At the r²SCAN+U level, CuPd2O3 in Cccm (temperature: 300) (remark: without scattering by spins) shows a largest principal value of the r2SCAN+U BTE lattice thermal conductivity tensor at 300 K of 59.56 W/(m·K), an average lattice thermal conductivity of the isotopically pure crystal at 300 K (BTE, r2SCAN+U) of 58.51 W/(m·K), a κph,a (300 K, r2SCAN+U BTE) of 59.56 W/(m·K), a κ_lat,b (300 K, BTE, r²SCAN+U) of 46.92 W/(m·K) and a lattice thermal conductivity along the c axis at 300 K (BTE, r2SCAN+U) of 57.58 W/(m·K).

According to phonons alone in r²SCAN, at 300 K, NbZr₂B₆ in #191 (spin-orbit: if heavy) has a phonon-limited electrical resistivity at 300 K (r2SCAN, including any spin-orbit correction) of 7.44 μΩ·cm and a r2SCAN electron mean free path at 300 K, including any spin-orbit correction of 15.1 nm.

According to DFT (r2SCAN), AlBe₂LiGe₄S₈Cl₈ in #9 has a shear modulus of 7 GPa and an elastic modulus of 17 GPa.

According to hybrid DFT (HSE06), HgMg₂Te₃ in #43 has a computed lowest direct bandgap of 1.99 eV.

According to DFT (r2SCAN), Al₄Ga₂Ru₉Fe₂Ta in #2 has a volume of 13.5 Å^3/atom.

At the DFT (PBEsol) level, WV₂Bi₂Cs₂O₁₂ in #15 shows a compression modulus of 38 GPa.

At the Boltzmann equation in r²SCAN+U level, WSrO₄ in #230 (temperature: 150) shows an average frequency-normalised phonon broadening at 150 K from r2SCAN+U Boltzmann transport calculations of 2.94 %.

At the r²SCAN+rVV10 level, Nb₂Zr in #164 shows a ρ_calc of 7.93 g/cm³, an energy relative to the most stable decomposition products of 72 meV atom⁻¹, an E_coh of 6.44 eV atom⁻¹ and a DOS at EF of 1.22 per eV per atom.

At the DFT (PBEsol) level, ZnLaSi₃ in #107 shows a volume of 18.4 Å^3/atom.

According to DFT (r2SCAN), Tc₂YLaO₁₀ in #115 has a ρ_calc of 4.08 g/cm³ and an E_coh of 5.77 eV atom⁻¹.

At the DFT (r2SCAN) level, SnCu₄Mg in #216 shows a √⟨v_F²⟩ of 8.34 10⁵ m/s, a plasma frequency for light polarized along a of 4.27 eV, an ωp,b of 4.27 eV and a Drude plasma frequency for E ∥ c of 4.27 eV.

At the r²SCAN+rVV10 level, RbCu2I3 in Cmcm shows a ΔHf of -0.69 eV atom⁻¹.

At the r²SCAN+rVV10 level, the (001) facet of ordered CdTe₀.₂₅Se₀.₇₅ in #25 shows a surface formation energy of 0.54 J/m2.

According to DFT (r2SCAN), Al₃LiGeSb₂ in #44 has a r2SCAN electronic dielectric constant of 11.57.

According to hybrid DFT (HSE06), brownmillerite Sr2In2O5 in Ima2 has a maximum directional lattice thermal conductivity κ_lat at T = 300 K (BTE with HSE06 force constants) of 2.44 W/(m·K).

According to hybrid DFT (HSE06), Cu₂BaO₄ in #128 has a computed lowest direct bandgap of 3.38 eV, a ρ_calc of 4.92 g/cm³ and an energy relative to the most stable decomposition products of 63 meV atom⁻¹.

At the DFT (r2SCAN) level, Al₄NiNdGe₂ in #166 (remark: 4f moments left out) shows a magnetic moment of 0.00 μ_B/atom.

At the r²SCAN+rVV10 level, the (112̄0) facet of Zn₂LuLiTe₄ in #160 shows a surface formation energy of 0.56 J/m2.

At the r²SCAN+rVV10 level, Re₄AsS₈Br₂ in #2 shows a magnetic moment of 0.00 μ_B/atom.

At the r²SCAN+rVV10 level, the (100) surface of Ga3OCl5 in P-1 shows a surface formation energy of 0.15 J/m2.

At the DFT (r2SCAN) level, Be₅La₄B₁₁O₂₇F in #1 shows a ΔHf of -3.03 eV atom⁻¹.

At the r²SCAN+rVV10 level, BiInS2 in Cmcm shows a shear modulus of 18 GPa and an elastic modulus of 49 GPa.

At the Boltzmann equation in r²SCAN+rVV10 level, DyCsSb₂Te₅ in #62 (temperature: 300) shows a direction-averaged lattice contribution to the thermal conductivity at 300 K from Boltzmann transport theory at the r2SCAN level of 0.59 W/(m·K), a lattice thermal conductivity along the least conductive direction at 300 K (BTE, r2SCAN) of 0.41 W/(m·K), a lattice thermal conductivity anisotropy ratio κ_max/κ_min at 300 K (BTE, r2SCAN) of 2.29, a mean fractional phonon linewidth ⟨Γ/ω⟩ at T = 300 K from vdW-corrected r²SCAN of 3.6 % and a wave-like tunneling fraction of the lattice thermal conductivity at 300 K from r2SCAN with van der Waals corrections of 27 %.

According to hybrid DFT (HSE06), GeTe₂ in #122 has a computed lowest direct bandgap of 1.82 eV.

According to DFT (r2SCAN), Cu₂Co₂Ti₃Sb₄ in #166 has a compression modulus of 117 GPa.

At the Boltzmann equation in r²SCAN+U, with Tm's mass set to 27 level, TmCuO2 in R-3m (temperature: 300, mass of: Tm, mass: 27.0) shows a relative coherence contribution to the lattice thermal conductivity at 300 K (BTE, r2SCAN+U, mass of one element modified) of 0.93 %, a relative contribution of four-phonon processes to the scattering of heat-carrying modes at 300 K, from the r²SCAN+U Boltzmann transport equation with the atomic mass of one element modified of 12.0 %, a κ-weighted median phonon MFP at 300 K with mass substitution on one element (Boltzmann transport, r2SCAN with Hubbard U) of 30.8 nm, a r²SCAN+U phonon BTE thermal conductivity in the a direction at 300 K with a modified mass for one atomic species of 25.91 W/(m·K), a lattice thermal conductivity along the b axis at 300 K (BTE, r2SCAN+U) with the atomic mass of one element modified of 25.91 W/(m·K) and a phonon thermal conductivity in the c direction at 300 K from the BTE with r2SCAN+U force constants and an artificial mass for one element of 30.59 W/(m·K).

At the a photodiode's simulation (drift-diffusion, with HSE06's gap and carriers and r²SCAN+rVV10's spectrum) level, Tl₄Ge₈S₃ in #164 (wavelength: 850, thickness: 1500, diameter: 20, bias: 2, gap: HSE06, bands: hse06) shows a bandwidth (BW) as a photodiode of 11.99 GHz, a quantum efficiency under 850 nm illumination of 98 %, a bandwidth-efficiency product (BEP) of 11.76 GHz and a photodiode saturation current density of 1402.8 A/cm².

According to DFT (r2SCAN), TaO₂ in #29 has a ΔHf of -2.70 eV atom⁻¹.

At the DFT (r2SCAN) level, the (017) facet of Zn₄Pd₃ in #71 shows a surface formation energy of 1.29 J/m2.

At the DFT (r2SCAN) level, Cu3Zn5Al3 in R3m shows a magnetic moment of 0.00 μ_B/atom.

At the r²SCAN+U level, the (013) facet of CrFeO₃ in #33 (remark: may be polar) shows a surface formation energy of 1.45 J/m2.

At the r²SCAN+rVV10 level, the (001) facet of BeCs₂GeTe₄ in #70 shows a surface formation energy of 0.14 J/m2.